DFT results

magnesium cyanamide (MgCN$_{2}$) (R-3m, #166) / r²SCAN / modulus of elasticity in shear: 31 GPa / Young's modulus: 85 GPa
Na$_{5}$LiAl$_{2}$F$_{12}$ (R3, #146) / r²SCAN / mean atomic volume: 11.2 Å³ per atom
Ca2SnS4 (Pnma), temperature: 300 / Boltzmann equation in PET-MAD, on a structure that the potential relaxed and DFT didn't / MLIP-BTE fraction of phonon thermal conductivity arising from intermode tunneling at 300 K: 6.85 % / fractional four-phonon scattering rate Γ$_{4}$/Γ$_{tot}$ of heat-carrying phonons at 300 K from the Boltzmann transport equation (BTE) using an ML interatomic potential: 8.3 % / thermal-conductivity-weighted median phonon mean free path at 300 K from the BTE with a machine-learning interatomic potential: 50.6 nm / lattice contribution to the a-axis thermal conductivity at 300 K (MLFF + BTE): 2.47 W m-1 K-1 / BTE-calculated LTC along the b axis at 300 K using a machine-learning force field (MLFF): 3.54 W m-1 K-1 / lattice thermal conductivity along the c axis at 300 K (BTE, MLIP): 4.07 W m-1 K-1
Ra$_{3}$TeO$_{6}$ (P2$_{1}$/c, #14) / r²SCAN / B$_{0}$: 83 GPa
antipolar orthorhombic zirconia / Boltzmann equation in r²SCAN / wave-like tunneling fraction of the lattice thermal conductivity at 300 K from the Boltzmann transport equation with r2SCAN: 6.04 % / max-to-min anisotropy ratio of the phonon thermal conductivity at 300 K from r²SCAN BTE calculations: 1.25 / lowest principal lattice thermal conductivity at 300 K from the phonon Boltzmann equation with r2SCAN force constants: 9.40 W m-1 K-1 / mean fractional phonon linewidth ⟨Γ/ω⟩ at T = 300 K from r²SCAN: 1.7 % / isotropic average of the lattice thermal conductivity at 300 K at the r2SCAN level: 10.87 W m-1 K-1; vs expt.: ZrO2 (cubic fluorite, Fm-3m): thermal conductivity 2.09 W/(m K)
3C-SiC (F-43m), temperature: 300, grain: 20 / r²SCAN / c-axis κ$_{lat}$ at 300 K from first-principles Boltzmann transport (r²SCAN): 491.65 W m-1 K-1; vs expt.: thermal conductivity 4.9 W/(cm K), or 490 W/(m K) (β)
Pb$_{2}$TiGeO$_{6}$ (Fm-3m, #225) / HSE / net magnetic moment μ: 0.00 μ_B/atom
PtSnS$_{4}$ (R-3m, #166) / r²SCAN+rVV10 / modulus of elasticity in shear: 25 GPa / Young's modulus: 63 GPa